Ga4YLi (space group #187), neutral antisite Y on the Ga sublattice (Y_Ga) (7-fold site), 36-atom supercell, referenced to the pure elements | LDA (remark: doubtful: it includes the strain energy of another functional's geometry) | formation energy 1.44 eV
zinc-blende GaSb (space group F-43m), neutral Sb-on-Ga antisite, 32-atom cell, Ga-rich | PET-OMat-S (machine-learned potential) | formation energy 1.81 eV
W2C (space group #162), neutral interstitial B (B_i), 27-atom host supercell, W-rich regime | GGA-PBE | formation energy 0.95 eV
W2S3Se (space group R3m), neutral W vacancy (next to 6 S), 24-atom cell, from the pure elements | PBE+D3(BJ) | formation energy 6.36 eV
Ga3InAs4 (space group #38), neutral In vacancy (V_In), 32-atom supercell, referenced to the pure elements | PET-OMAD-S (machine-learned potential) | formation energy 2.62 eV
In2TeSe (space group #1), neutral Te vacancy (V_Te) (site 1 of 4), 32-atom supercell, referenced to the pure elements | PBE+D3(BJ) | formation energy 1.52 eV
Ba2ZrTiO6 (space group Fm-3m), neutral Ba vacancy, 40-atom cell, from the pure elements | PET-OMat-S (machine-learned potential) | formation energy 7.91 eV
SnSiGe2 (space group #1), neutral antisite Sn on the Ge sublattice (Sn_Ge) (site 2 of 4), 32-atom supercell, referenced to the pure elements | PET-OMAD-S (machine-learned potential) | formation energy 0.28 eV